{"compound": "Mg₂LuSbO₆", "space_group": "#146", "system": "with the lattice vectors of Mg₂ScSbO₆", "method": "DFT (PBEsol)", "mh* (harmonic average over directions) [m_e]": 2.912, "shear modulus (VRH average) [GPa]": 88.09, "VRH Young's modulus [GPa]": 227.4, "c11 [GPa]": 310.1, "c12 [GPa]": 143.5}
{"compound": "C₄H₆N₂S₂Pb", "space_group": "#59", "method": "r2SCAN+rVV10+SOC", "mh* (harmonic average over directions) [m_e]": 1.205}
{"compound": "TlGaF₆", "space_group": "#148", "system": "biaxial ε∥ = +1.5%, (0001) plane", "method": "hybrid DFT (HSE06)", "remark": "doubtful", "mh* (harmonic average over directions) [m_e]": 1.936}
{"compound": "TiNBr", "space_group": "#166", "system": "biaxial ε∥ = +1.5%, (0001) plane", "method": "DFT-LDA", "mh* (harmonic average over directions) [m_e]": 0.902, "strain energy per atom [meV per atom]": 5.291, "mean in-plane normal stress in the tension-positive convention [GPa]": 3.521}
{"compound": "C4H8N10O8", "space_group": "P-1", "system": "+0.8% biaxial strain in the (010) plane", "method": "rVV10", "remark": "doubtful", "mh* (harmonic average over directions) [m_e]": 5.671}
{"compound": "C₇H₇NO₂Se₄", "space_group": "#14", "system": "with the lattice vectors of C₇H₇NO₂S₄", "method": "rMS-RPBEl", "mh* (harmonic average over directions) [m_e]": 2.616}
{"compound": "Rb₂KAg₃Sb₂", "space_group": "#166", "system": "biaxial ε∥ = -2%, (101̄0) plane", "method": "DFT (PBEsol)", "remark": "doubtful", "mh* (harmonic average over directions) [m_e]": 0.555}
{"compound": "MgZn5STe3Se2", "space_group": "Pm", "method": "DFT (PBEsol)", "mh* (harmonic average over directions) [m_e]": 0.233}
{"compound": "TlVBr6", "space_group": "F-43m", "method": "TASK", "remark": "doubtful", "mh* (harmonic average over directions) [m_e]": 1.486}
{"compound": "BaScCuSe₃", "space_group": "#63", "system": "uniaxial strain ∥ [100]: -3%", "method": "DFT (PBEsol)", "mh* (harmonic average over directions) [m_e]": 0.368, "strain energy per atom [meV per atom]": 6.612, "axial stress under uniaxial loading (tensile positive) [GPa]": -3.009}
{"compound": "SrPb4Se4S", "space_group": "Immm", "system": "-3% biaxial strain in the (100) plane, other dimensions held", "method": "DFT (PBEsol)", "remark": "doubtful", "mh* (harmonic average over directions) [m_e]": 0.163}
{"compound": "alpha-GeSe", "space_group": "Pnma", "system": "+1.5% uniaxial strain along [010]", "method": "TM", "remark": "doubtful", "mh* (harmonic average over directions) [m_e]": 0.409}
{"compound": "rosiaite (PbSb₂O₆)", "method": "rMS-RPBEl", "mh* (harmonic average over directions) [m_e]": 0.658}
{"compound": "RbPb2F5", "space_group": "I4/mmm", "method": "DFT-LDA", "mh* (harmonic average over directions) [m_e]": 1.052}
{"compound": "ScGaAl₂O₆", "space_group": "#164", "method": "DFT (PBEsol)", "mh* (harmonic average over directions) [m_e]": 0.864, "shear modulus (VRH average) [GPa]": 103.2, "VRH Young's modulus [GPa]": 266.0, "c11 [GPa]": 339.0, "c12 [GPa]": 173.8}
{"compound": "MgAu₂SiS₄", "space_group": "#121", "method": "DFT (PBEsol)", "mh* (harmonic average over directions) [m_e]": 0.285}
{"compound": "B₄P₃Bi", "space_group": "#121", "method": "r2SCAN+D4", "mh* (harmonic average over directions) [m_e]": 0.257}
{"compound": "SeO3", "space_group": "P-421c", "system": "at 2 GPa", "method": "r2SCAN+D3(BJ)", "remark": "doubtful", "mh* (harmonic average over directions) [m_e]": 6.619}
{"compound": "Mg3Cd3S4Se2", "space_group": "P3m1", "method": "PBEsol+D3", "mh* (harmonic average over directions) [m_e]": 0.473}
{"compound": "Cs₃Cl₂Br", "space_group": "#164", "method": "DFT (PBEsol)", "remark": "doubtful", "mh* (harmonic average over directions) [m_e]": 2.838}
{"compound": "YSc4InN6", "space_group": "P2/m", "method": "DFT (r2SCAN)", "mh* (harmonic average over directions) [m_e]": 0.462}
{"compound": "Cu2InGaO4", "space_group": "P-6m2", "method": "DFT-LDA", "remark": "doubtful", "mh* (harmonic average over directions) [m_e]": 2.841}
{"compound": "InGa₂TeSe₂", "system": "2D sheet, +1% in-plane uniaxial strain perpendicular to the shortest lattice vector", "method": "DFT-LDA", "mh* (harmonic average over directions) [m_e]": 0.218, "strain energy per atom [meV per atom]": 0.614, "uniaxial membrane stress (negative in compression) [N/m]": 0.595}
{"compound": "Mg₂Pb₃S₃Se₂", "space_group": "#166", "method": "mTASK", "mh* (harmonic average over directions) [m_e]": 0.277, "median energy of optical excitations [eV]": 5.187}